Computed values

Calculations on conduction electrons in LaPdSbO₆ (P-31c, no. 163) with r2SCAN+SOC yield a Seebeck coefficient at 300 K (doping 1e+18 per cm³) of -729 μV/K, a Seebeck coefficient at 300 K (doping 1e+19 per cm³) of -531 μV/K, a Seebeck coefficient at 300 K (doping 1e+20 per cm³) of -333 μV/K and a Seebeck coefficient at 300 K (doping 1e+21 per cm³) of -137 μV/K.
With HSE06+SOC, we obtain for p-type carriers in PaOBr₃ (C2/m, no. 12) a Seebeck coefficient at 300 K (doping 1e+18 per cm³) of 636 μV/K, a Seebeck coefficient at 300 K (doping 1e+19 per cm³) of 438 μV/K, a Seebeck coefficient at 300 K (doping 1e+20 per cm³) of 242 μV/K and a Seebeck coefficient at 300 K (doping 1e+21 per cm³) of 64 μV/K.
Calculations on p-type carriers in 2H-WSe₂ with r2SCAN+SOC (remark: The undoped crystal's own electrons and holes change the coefficient by 10 μV/K or more up to 10¹⁸ per cm³ at 900 K, and the second set's often at heavier doping and lower temperature too. Those values hang on the gap, and on giving electrons and holes the same relaxation time. r2SCAN usually makes a gap too narrow. HSE06 gives these bands a gap of 1.40 eV) yield a Seebeck coefficient at 300 K (doping 1e+18 per cm³) of 470 μV/K, a Seebeck coefficient at 300 K (doping 1e+19 per cm³) of 276 μV/K, a Seebeck coefficient at 300 K (doping 1e+20 per cm³) of 134 μV/K and a Seebeck coefficient at 300 K (doping 1e+21 per cm³) of 36 μV/K.
Calculations on conduction electrons in Sr₂Cu₂S₃ (C2/m, no. 12) with r2SCAN+SOC (remark: The undoped crystal's own electrons and holes change the coefficient by 10 μV/K or more up to 10¹⁸ per cm³ at 900 K, and the second set's often at heavier doping and lower temperature too. Those values hang on the gap, and on giving electrons and holes the same relaxation time. r2SCAN usually makes a gap too narrow. HSE06 gives these bands a gap of 1.84 eV) yield a Seebeck coefficient at 300 K (doping 1e+18 per cm³) of -468 μV/K, a Seebeck coefficient at 300 K (doping 1e+19 per cm³) of -274 μV/K, a Seebeck coefficient at 300 K (doping 1e+20 per cm³) of -111 μV/K and a Seebeck coefficient at 300 K (doping 1e+21 per cm³) of -22 μV/K.
Calculations on electrons in Ge2Sb2S5 (P-3m1) with HSE06+SOC yield a Seebeck coefficient at 300 K (doping 1e+18 per cm³) of -24 μV/K, a Seebeck coefficient at 300 K (doping 1e+19 per cm³) of -87 μV/K, a Seebeck coefficient at 300 K (doping 1e+20 per cm³) of -154 μV/K and a Seebeck coefficient at 300 K (doping 1e+21 per cm³) of -34 μV/K.
With r2SCAN+SOC, we obtain for p-type carriers in KScS₂ (R-3m, no. 166) a Seebeck coefficient at 300 K (doping 1e+18 per cm³) of 519 μV/K, a Seebeck coefficient at 300 K (doping 1e+19 per cm³) of 327 μV/K, a Seebeck coefficient at 300 K (doping 1e+20 per cm³) of 168 μV/K and a Seebeck coefficient at 300 K (doping 1e+21 per cm³) of 44 μV/K.
With r2SCAN+SOC, we obtain for holes in VSbO2F6 (P-1) (remark: The holes are so heavy that they may hop rather than move in bands, which the calculation assumes) a Seebeck coefficient at 300 K (doping 1e+18 per cm³) of 772 μV/K, a Seebeck coefficient at 300 K (doping 1e+19 per cm³) of 573 μV/K, a Seebeck coefficient at 300 K (doping 1e+20 per cm³) of 374 μV/K and a Seebeck coefficient at 300 K (doping 1e+21 per cm³) of 166 μV/K.
Calculations on p-type carriers in Ba₃Nb₂O₂(PO₄)₄ (P-1, no. 2) with r2SCAN+SOC yield a Seebeck coefficient at 300 K (doping 1e+18 per cm³) of 644 μV/K, a Seebeck coefficient at 300 K (doping 1e+19 per cm³) of 446 μV/K, a Seebeck coefficient at 300 K (doping 1e+20 per cm³) of 251 μV/K and a Seebeck coefficient at 300 K (doping 1e+21 per cm³) of 76 μV/K.
Calculations on p-type carriers in Ca₃Al₂As₄ (C2/c, no. 15) with HSE06+SOC yield a Seebeck coefficient at 300 K (doping 1e+18 per cm³) of 364 μV/K, a Seebeck coefficient at 300 K (doping 1e+19 per cm³) of 179 μV/K and a Seebeck coefficient at 300 K (doping 1e+20 per cm³) of 57 μV/K.
With HSE06+SOC, we obtain for conduction electrons in CuScSb₂S₅ (Cmc2₁, no. 36) a Seebeck coefficient at 300 K (doping 1e+18 per cm³) of -381 μV/K, a Seebeck coefficient at 300 K (doping 1e+19 per cm³) of -193 μV/K, a Seebeck coefficient at 300 K (doping 1e+20 per cm³) of -64 μV/K and a Seebeck coefficient at 300 K (doping 1e+21 per cm³) of -33 μV/K.
Calculations on conduction electrons in CuTe₂Br (P2₁/c, no. 14) with HSE06+SOC yield a Seebeck coefficient at 300 K (doping 1e+18 per cm³) of -482 μV/K, a Seebeck coefficient at 300 K (doping 1e+19 per cm³) of -291 μV/K, a Seebeck coefficient at 300 K (doping 1e+20 per cm³) of -149 μV/K and a Seebeck coefficient at 300 K (doping 1e+21 per cm³) of -51 μV/K.
Calculations on p-type carriers in GeO (Pmn2₁, no. 31) with r2SCAN+SOC yield a Seebeck coefficient at 300 K (doping 1e+18 per cm³) of 475 μV/K, a Seebeck coefficient at 300 K (doping 1e+19 per cm³) of 280 μV/K, a Seebeck coefficient at 300 K (doping 1e+20 per cm³) of 112 μV/K and a Seebeck coefficient at 300 K (doping 1e+21 per cm³) of 30 μV/K.
With r2SCAN+SOC, we obtain for conduction electrons in Zn₃BeSe₄ (I-42m, no. 121) a Seebeck coefficient at 300 K (doping 1e+18 per cm³) of -262 μV/K, a Seebeck coefficient at 300 K (doping 1e+19 per cm³) of -99 μV/K and a Seebeck coefficient at 300 K (doping 1e+20 per cm³) of -26 μV/K.
With r2SCAN+SOC, we obtain for conduction electrons in ordered MoSe₀.₅S₁.₅ (P3m1, no. 156) (remark: The undoped crystal's own electrons and holes change the coefficient by 10 μV/K or more up to 10¹⁹ per cm³ at 900 K, and the second set's often at heavier doping and lower temperature too. Those values hang on the gap, and on giving electrons and holes the same relaxation time. r2SCAN usually makes a gap too narrow. HSE06 gives these bands a gap of 1.16 eV) a Seebeck coefficient at 300 K (doping 1e+18 per cm³) of -541 μV/K, a Seebeck coefficient at 300 K (doping 1e+19 per cm³) of -343 μV/K, a Seebeck coefficient at 300 K (doping 1e+20 per cm³) of -150 μV/K and a Seebeck coefficient at 300 K (doping 1e+21 per cm³) of -63 μV/K.
Calculations on conduction electrons in Bi₂PdO₄ (P4/ncc, no. 130) with HSE06+SOC yield a Seebeck coefficient at 300 K (doping 1e+18 per cm³) of -508 μV/K, a Seebeck coefficient at 300 K (doping 1e+19 per cm³) of -313 μV/K, a Seebeck coefficient at 300 K (doping 1e+20 per cm³) of -137 μV/K and a Seebeck coefficient at 300 K (doping 1e+21 per cm³) of -39 μV/K.
Calculations on electrons in In2AlSb3 (I-4m2) with HSE06+SOC yield a Seebeck coefficient at 300 K (doping 1e+18 per cm³) of -135 μV/K, a Seebeck coefficient at 300 K (doping 1e+19 per cm³) of -51 μV/K and a Seebeck coefficient at 300 K (doping 1e+20 per cm³) of -83 μV/K.
With HSE06+SOC, we obtain for holes in Cs2S (Pnma) a Seebeck coefficient at 300 K (doping 1e+18 per cm³) of 656 μV/K, a Seebeck coefficient at 300 K (doping 1e+19 per cm³) of 458 μV/K, a Seebeck coefficient at 300 K (doping 1e+20 per cm³) of 268 μV/K and a Seebeck coefficient at 300 K (doping 1e+21 per cm³) of 109 μV/K.
With r2SCAN+SOC, we obtain for conduction electrons in GaV₃O₉ (C2/c, no. 15) a Seebeck coefficient at 300 K (doping 1e+18 per cm³) of -684 μV/K, a Seebeck coefficient at 300 K (doping 1e+19 per cm³) of -486 μV/K, a Seebeck coefficient at 300 K (doping 1e+20 per cm³) of -290 μV/K and a Seebeck coefficient at 300 K (doping 1e+21 per cm³) of -105 μV/K.
With r2SCAN+SOC, we obtain for p-type carriers in BaCu₂SnSeS₃ (P1, no. 1) (remark: The undoped crystal's own electrons and holes change the coefficient by 10 μV/K or more up to 10¹⁸ per cm³ at 900 K, and the second set's often at heavier doping and lower temperature too. Those values hang on the gap, and on giving electrons and holes the same relaxation time. r2SCAN usually makes a gap too narrow. HSE06 gives these bands a gap of 1.97 eV) a Seebeck coefficient at 300 K (doping 1e+18 per cm³) of 601 μV/K, a Seebeck coefficient at 300 K (doping 1e+19 per cm³) of 405 μV/K, a Seebeck coefficient at 300 K (doping 1e+20 per cm³) of 227 μV/K and a Seebeck coefficient at 300 K (doping 1e+21 per cm³) of 94 μV/K.
With r2SCAN+SOC, we obtain for electrons in Na2GeS3 (P21/c) a Seebeck coefficient at 300 K (doping 1e+18 per cm³) of -450 μV/K, a Seebeck coefficient at 300 K (doping 1e+19 per cm³) of -268 μV/K, a Seebeck coefficient at 300 K (doping 1e+20 per cm³) of -161 μV/K and a Seebeck coefficient at 300 K (doping 1e+21 per cm³) of -70 μV/K.
With HSE06+SOC, we obtain for holes in LaYO2Se (P21/m) a Seebeck coefficient at 300 K (doping 1e+18 per cm³) of 532 μV/K, a Seebeck coefficient at 300 K (doping 1e+19 per cm³) of 336 μV/K, a Seebeck coefficient at 300 K (doping 1e+20 per cm³) of 156 μV/K and a Seebeck coefficient at 300 K (doping 1e+21 per cm³) of 39 μV/K.
With HSE06+SOC, we obtain for conduction electrons in BaSrCr₂O₈ (R-3, no. 148) (remark: The electrons are so heavy that they may hop rather than move in bands, which the calculation assumes) a Seebeck coefficient at 300 K (doping 1e+18 per cm³) of -830 μV/K, a Seebeck coefficient at 300 K (doping 1e+19 per cm³) of -632 μV/K, a Seebeck coefficient at 300 K (doping 1e+20 per cm³) of -433 μV/K and a Seebeck coefficient at 300 K (doping 1e+21 per cm³) of -234 μV/K.
With r2SCAN+SOC, we obtain for conduction electrons in AgBiMo₂O₈ (I-4m2, no. 119) a Seebeck coefficient at 300 K (doping 1e+18 per cm³) of -625 μV/K, a Seebeck coefficient at 300 K (doping 1e+19 per cm³) of -427 μV/K, a Seebeck coefficient at 300 K (doping 1e+20 per cm³) of -239 μV/K and a Seebeck coefficient at 300 K (doping 1e+21 per cm³) of -90 μV/K.
With r2SCAN+SOC, we obtain for conduction electrons in C₁₀H₈CdCl₂N₂ (Pban, no. 50) (remark: The electrons are so heavy that they may hop rather than move in bands, which the calculation assumes) a Seebeck coefficient at 300 K (doping 1e+18 per cm³) of -697 μV/K, a Seebeck coefficient at 300 K (doping 1e+19 per cm³) of -499 μV/K, a Seebeck coefficient at 300 K (doping 1e+20 per cm³) of -301 μV/K and a Seebeck coefficient at 300 K (doping 1e+21 per cm³) of -101 μV/K.